DFT results

With rev-vdW-DF2, we obtain for CH2CH2I adsorbed on Ir(111) a net charge of the adsorbed species by Bader analysis of 0.13 e, an adsorption-induced work function shift Δφ for a surface area of 1.03 nm² per adsorbate of -1.04 eV and a highest unscaled harmonic adsorbate frequency ω_max of 3017 1/cm.
With ωB97M-V/SMD//B3LYP-D4, we obtain for the aqueous cleavage of the Si-F bond of Si(SiH3)3-F (a cluster model of silicon after a halogen's etch) by OH⁻ (6 further explicit waters, etchant at 1 mol/L, associative path) (remark: this method missed its lab check; rough, as its top isn't a saddle) an effective activation Gibbs energy at 25 °C (maximum rise above the lowest preceding minimum, reactants included) of 20.4 kJ mol⁻¹ and a common logarithm of the transition-state theory (TST) rate per bond per second in 1 molar etchant at 25 °C of 9.2.
Calculations on one Mo atom on free-standing monolayer 1H-WS2 with one S vacancy in the upper face with r²SCAN+rVV10 (remark: not checked against measurements; from below, a trap on the path costs more to leave; assumes that the spin changes freely) yield a through-layer migration barrier for an atom landing on the upper face, relative to its landing site of 4.87 eV and a ΔE‡ for upward passage through the sheet, relative to the landing site on the lower face of 2.46 eV.
With DFT (LDA), we obtain for tetragonal ZrO2 (P42/nmc) whose O sites are 3.12% vacant, uncompensated (stress-free, Zr32O62 cell) (remark: the same calculation in r2SCAN+rVV10 missed its lab check) an energy relative to the polar orthorhombic Pca2_1 phase of 3.5 meV per formula unit.
With RPBE-D3//r²SCAN+rVV10, we obtain for H2O adsorbed on the clean β-Si3N4(10-10) surface (coverage 0.76 per nm², intact) (remark: not checked against measurements) a binding energy to the surface (negative if bound) of -1.20 eV.
With RPBE//r²SCAN+rVV10, we obtain for the reaction BH2* + H* → BH* + H2(g) (elimination from an adsorbed fragment; the group's H leaves with the other site's H, and its B atom bonds to that site) at two bonded surface atoms (Si-BH2 and Si-H) on otherwise H-terminated Si(110) (1.25 nm² cell) (remark: not checked against measurements; an unconfirmed saddle) an energy barrier of 1.86 eV and a backward activation energy from the adsorbed product complex of 0.24 eV.
Calculations on the reaction Si-O + H2O → Si-OH + H-O of one molecule with one Si-O bond in a-SiO2 (normal density, bond-switching model) (at one 1.61 Å bond picked as typical, with the attacked Si bonded to 4 O, and the leaving O to 2 Si at an angle of 166° to the bond) with r²SCAN on r²SCAN+rVV10 geometries (remark: not checked against measurements; the glass is a bond-switching model) yield an energy of the pre-reaction complex relative to the gas-phase molecule and the bare glass of -0.23 eV.
With DFT (r2SCAN), we obtain for the complex formed by Al substituting for In and C substituting for O (Al_In–C_O) in c-In2O3 (charge +4, C1 symmetry, local vibrational mode: the 2nd highest of 7 found about its light atoms, mainly a stretch of O-C) (remark: further local modes may be missing) a fraction of the mode's kinetic energy localized on the defect's C atom of 0.66, a fraction of the mode's kinetic energy on one O atom 1.28 Å from the defect C atom of 0.32 and an angle between ⟨111⟩ and the displacement of the defect C atom of 12 °.